First-principles data

At the r²SCAN level, the (11-21) surface of ZrMnGe in P-62m shows a surface energy σ of 1.72 J/m^2.